DFT results

amorphous indium-gallium oxide (2:1 In:Ga), O atom (bonded to 1 In and 2 Ga at 1.85 to 2.18 Å), defect-free, quenched sample 8 by LAK on r2SCAN geometries (remark: such values missed their lab check; a learned potential made the glass) => ¹⁷O quadrupolar coupling constant C_Q 6.59 MHz
BaF$_2$ in Fm$\bar{3}$m, fluorite-type structure, in shear on (001) along [100], other stresses relaxed by r2SCAN => relative volume change at 1.4% shear strain 0.0 %, relative volume change at 3.5% shear strain 0.0 %, relative volume change at 7% shear strain 0.1 %, relative volume change at 10.5% shear strain 0.1 %, relative volume change at 14% shear strain 0.1 %, relative volume change at 17.5% shear strain 0.2 %